Computed values

* trigonal BaTiO3 (P3m1): DFT-PBEsol orientationally averaged effective hole mass (harmonic average) 3.638 m_e
* monoclinic CuBSSe (Cc), +1.6% biaxial strain in the (100) plane, other dimensions held: DFT-PBEsol orientationally averaged effective hole mass (harmonic average) 0.364 m_e, median of the energy distribution of optical transitions 4.729 eV, E(ε) − E(0) 6.228 meV/atom, average in-plane normal stress (+ tensile, − compressive) 4.098 GPa
* monoclinic Al2SnGeO7 (Cm): mBJ (remark: doubtful) orientationally averaged effective hole mass (harmonic average) 3.024 m_e
* triclinic C14H12N2O4 (P-1): r2SCAN+D3(BJ) (remark: doubtful) orientationally averaged effective hole mass (harmonic average) 3.789 m_e
* rhombohedral La2GeBr2 (R-3m): r2SCAN+D3(BJ) (remark: doubtful) orientationally averaged effective hole mass (harmonic average) 0.924 m_e
* tetragonal ordered Hf0.75Ti0.25O2 (P-4m2), on the lattice of Hf3ZrO8: DFT-PBEsol (remark: doubtful) orientationally averaged effective hole mass (harmonic average) 1.480 m_e
* orthorhombic ordered Sn0.5Ge0.5O2 (Cmmm), -2.4% biaxial strain in the (100) plane: TPSS orientationally averaged effective hole mass (harmonic average) 1.306 m_e, E(ε) − E(0) 25.34 meV/atom, average in-plane normal stress (+ tensile, − compressive) -13.55 GPa
* ilmenite CdSnO3 (R-3), -2.4% uniaxial strain along [1-100]: r2SCAN+D3(BJ)-ATM (remark: doubtful) orientationally averaged effective hole mass (harmonic average) 2.555 m_e
* orthorhombic Ga2SeTe2 (Imm2): DFT-r2SCAN (remark: doubtful) orientationally averaged effective hole mass (harmonic average) 0.419 m_e
* TlMnBr3 (Pm-3m), on the lattice of TlMnCl3: DFT-PBEsol orientationally averaged effective hole mass (harmonic average) 0.551 m_e, largest local spin magnetic moment μ_spin 4.010 μB
* 15R-ZnS (R3m), +1.5% uniaxial strain along [0001], other dimensions held: vdW-DF-C09 orientationally averaged effective hole mass (harmonic average) 0.426 m_e [experiment: unstrained ZnS (phase not stated): hole mass 0.59 m_e]
* orthorhombic C5H7Cl2N5 (Pnma): r2SCAN+D3(BJ) orientationally averaged effective hole mass (harmonic average) 1.794 m_e